Calculated properties

supported Rh_3 cluster on bare θ-TaN(0001), Ta-terminated, lowest flat-lying form by DFT-PBEsol => min. d(Rh–Rh), intracluster 2.89 Å, d_min(Ta_surf) 2.46 Å, total Bader charge of the cluster -2.30 e, net spin magnetisation of the cluster by Hirshfeld partitioning 0.0 μB, cluster adhesion energy referenced to the unrelaxed gas-phase cluster in its supported shape (positive means bound) 18.66 eV
a 6-atom Rh cluster on monolayer WS2, lowest heaped or upright form by r2SCAN+rVV10 => min. d(Rh–Rh), intracluster 2.46 Å, d_min(S_surf) 2.21 Å, total Bader charge of the cluster 0.47 e, net spin magnetisation of the cluster by Hirshfeld partitioning 3.9 μB, cluster adhesion energy referenced to the unrelaxed gas-phase cluster in its supported shape (positive means bound) 6.59 eV